Calculated properties

r²SCAN+rVV10 run on hydroxylated α-cristobalite SiO₂(101) (single silanols, 4.9 OH/nm²), band of the C-C stretch of CH bonded to two C and Hf (mixed with the bend of CH bonded to two C and Hf; the 2nd highest in wavenumber of 3 such; 6 modes per cell) at the reacting site after the step O-H* + Hf(MeCp)2Me(OMe) → O-Hf(MeCp)2(OMe)* + CH4, 1.6 nm² cell (remark: not checked against measurements; the product may have lower forms) finished: infrared intensity (per cell, field normal to the surface) = 3.2 km/mol
DFT-r2SCAN run on a-InGaZnO₄ (cooling rate 3 K/ps), O atom (bonded to 2 In and 2 Ga; 2.87 Å from the defect) at an O vacancy (charge 0; the missing O was bonded to 3 In and 1 Zn; nearest metals Zn at 1.7 Å, In at 1.8 Å, In at 2.6 Å, In at 3.1 Å and In at 3.3 Å) (remark: such values missed their lab check; a learned potential made the glass; the sign means little, as η is near 1) finished: quadrupole coupling C_Q of ¹⁷O = -1.48 MHz, field-gradient asymmetry η = 0.90